Calculated properties

Task: estimate the PBE+D3(BJ) result for Sb4SSeTe4 [Pm] (remark: doubtful).
Answer: hole effective mass (harmonic mean over directions) 0.187 m₀

Task: estimate the PBEsol result for YPb2VO6 [Amm2].
Answer: hole effective mass (harmonic mean over directions) 0.714 m₀, polycrystalline shear modulus in the Voigt-Reuss-Hill approximation 21.17 GPa, Young's modulus E in the Hill approximation 57.52 GPa, Poisson's ratio (Hill) 0.358 and longitudinal acoustic velocity (polycrystalline average) 3.680 km/s

Q: What does rev-vdW-DF2 give for ordered Sr0.5Ca0.5Cl2 [R-3m]?
A: The hole effective mass (harmonic mean over directions) is 1.039 m₀.

Task: estimate the PBEsol result for LaScBr4Cl2 [Pm] (remark: doubtful).
Answer: hole effective mass (harmonic mean over directions) 1.647 m₀

Q: What does TPSS give for HfSi2GeO8 [P-1]?
A: The hole effective mass (harmonic mean over directions) is 1.586 m₀.

Q: What does PBE+D3(BJ) give for a sheet of W5S6Se4 [Cm] (2 layers)?
A: The hole effective mass (harmonic mean over directions) is 1.019 m₀.

Task: estimate the rev-vdW-DF2 result for a freestanding sheet of 3R-WS2 [R3m] (number of layers: 3).
Answer: hole effective mass (harmonic mean over directions) 0.804 m₀

Q: What does mBJ give for Na2Bi2SO3 [Imm2] (remark: doubtful)?
A: The hole effective mass (harmonic mean over directions) is 0.797 m₀.

Q: What does r2SCAN+D3(BJ) give for ZnTiAs2S8 [C2]?
A: The hole effective mass (harmonic mean over directions) is 1.010 m₀.

Task: estimate the PBEsol result for Sc2GeSiO7 [Cm] (remark: doubtful).
Answer: hole effective mass (harmonic mean over directions) 2.916 m₀

Task: estimate the rSCAN result for a freestanding sheet of AlCl3 [C2/m] (number of layers: 2).
Answer: hole effective mass (harmonic mean over directions) 1.818 m₀

Task: estimate the mBJ result for Ag2Mg4Ga2Se3S5 [P1].
Answer: hole effective mass (harmonic mean over directions) 1.528 m₀

Q: What does rev-vdW-DF2 give for a freestanding sheet of ordered InTe0.5Se0.5 [Pmn21] (number of layers: 2)?
A: The hole effective mass (harmonic mean over directions) is 1.617 m₀.

Task: estimate the r2SCAN+rVV10 result for a freestanding sheet of HfPtS4 [P2/m] (number of layers: 2) (remark: doubtful: the cells may differ in a second way, such as a distortion that only some of them made, so their differences needn't come from the stated change).
Answer: hole effective mass (harmonic mean over directions) 0.619 m₀

Q: What does r2SCAN give for Lu2AlGaO6 [R3] (remark: doubtful)?
A: The hole effective mass (harmonic mean over directions) is 2.622 m₀.

Task: estimate the vdW-DF-cx result for Sr4Zr2SnPbO12 [P4/m] (remark: doubtful).
Answer: hole effective mass (harmonic mean over directions) 2.642 m₀

Task: estimate the rev-vdW-DF2 result for WMoSe3Te [Pmn21].
Answer: hole effective mass (harmonic mean over directions) 1.102 m₀

Task: estimate the r2SCAN result for Lu2GeSiO7 [Cm] (remark: doubtful).
Answer: hole effective mass (harmonic mean over directions) 2.962 m₀

Q: What does PBEsol give for Al4P2AsSb [Cm]?
A: The hole effective mass (harmonic mean over directions) is 0.246 m₀.

Task: estimate the GFN1-xTB (tight binding) result for PbGe2Si9C12 [P3m1] (remark: doubtful).
Answer: hole effective mass (harmonic mean over directions) 1.119 m₀

Task: estimate the r2SCAN+D3(BJ) result for Sb4S3Se3 [P21/m].
Answer: hole effective mass (harmonic mean over directions) 0.829 m₀

Q: What does PBEsol give for YScTa2O8 [P1] (remark: doubtful)?
A: The hole effective mass (harmonic mean over directions) is 3.663 m₀.

Q: What does RPBE+D3 give for a freestanding sheet of ordered Sb2Se0.5Te2.5 [P2/m] (number of layers: 3) (remark: doubtful)?
A: The hole effective mass (harmonic mean over directions) is 2.370 m₀.

Task: estimate the LAK result for a freestanding sheet of ordered WSe1.5Te0.5 [C2/m] (number of layers: 2).
Answer: hole effective mass (harmonic mean over directions) 0.411 m₀

Task: estimate the PBE result for CsKAgInCl6 [F-43m] (remark: doubtful).
Answer: hole effective mass (harmonic mean over directions) 0.629 m₀

Task: estimate the PBE+D3(BJ) result for a sheet of PbSiCS [R3m] (1 layer).
Answer: hole effective mass (harmonic mean over directions) 0.451 m₀

Q: What does PBEsol give for Lu4ScGaAl2O12 [R3]?
A: The hole effective mass (harmonic mean over directions) is 1.819 m₀, the polycrystalline shear modulus in the Voigt-Reuss-Hill approximation is 80.39 GPa, the Young's modulus E in the Hill approximation is 210.3 GPa, the elastic tensor component C11 is 324.0 GPa, the elastic tensor component C12 is 155.3 GPa and the elastic tensor component C13 is 119.4 GPa.

Task: estimate the PBE result for ordered AlAs0.5Sb0.5 [R3m].
Answer: hole effective mass (harmonic mean over directions) 0.198 m₀

Task: estimate the PBE+D4 result for Ga2TeSe [P3m1].
Answer: hole effective mass (harmonic mean over directions) 0.113 m₀

Q: What does LDA give for Ca2TiGeN4 [I-4]?
A: The hole effective mass (harmonic mean over directions) is 1.917 m₀ and the excess enthalpy over a mechanical mixture of I-42d CaGeN2 and I-42d CaTiN2 is 39.16 meV/atom.

Task: estimate the PBE result for Na2AgAl3O6 [C2/m].
Answer: hole effective mass (harmonic mean over directions) 1.078 m₀ and highest zone-center phonon frequency of the computed cell 610.3 1/cm

Q: What does PBE+D3(BJ) give for ordered In0.6Al0.4P [Cm]?
A: The hole effective mass (harmonic mean over directions) is 0.265 m₀.